Computed values

mBJ gives Ca2TiZrO6 (P4/mmm) (at 8 GPa) (remark: doubtful) a direction-averaged hole mass m_h (harmonic mean) of 1.536 mₑ. PBE+D4 gives Al1 B3 N4 (Imm2, No. 44) (external pressure of 4.5 GPa) (remark: doubtful) a direction-averaged hole mass m_h (harmonic mean) of 1.138 mₑ.